We ran CHGNet 0.3.0+D3(BJ) (machine-learned potential) on Hf3ZrSi4S4 (I4mm) (-0.8% biaxial strain parallel to (100)) and found that its cell volume per atom is 16.3 A^3/atom.
We ran PBEsol+D3 on MgZnO2 (R-3m) (under uniaxial strain of -1.5% in the [11-20] direction) and found that its cell volume per atom is 9.3 A^3/atom.